{"compound": "Ga₂SrAs₂", "space_group": "P2/m, monoclinic", "system": "temperature: 300, bands: hse06, carriers: electrons, doping: 18", "method": "AMSET without the carriers' screening of phonons (r2SCAN's bands fitted to HSE06's, with spin-orbit coupling)", "AMSET-calculated Seebeck coefficient α at ne = 10¹⁸ cm⁻³ and 300 K [μV K⁻¹]": -241, "peak n-type thermoelectric power factor S²σ at 300 K from AMSET [μW/(cm K²)]": 5.5, "peak n-type thermoelectric power factor S²σ at 300 K along the most favorable axis, from AMSET [μW/(cm K²)]": 11.6, "n-type power factor anisotropy at 300 K (AMSET, best-axis peak over worst-axis value at the same doping)": 5.5, "maximum figure of merit zT under electron doping at 300 K using an assumed lattice thermal conductivity": 0.15}